Formula, Symmetry, System, Theory, Electron work function [eV], experimental value
(010) ZrTiNbN3 surface, Imm2, 8.9 Å thin film, GGA-PBEsol, 2.75, -
Ca2N, R-3m, "(11-20) surface, 5.3 Å film", DFT-LDA, 2.60, Ca2N (R-3m): work function 2.6 eV (plane perpendicular to the anionic electron layer)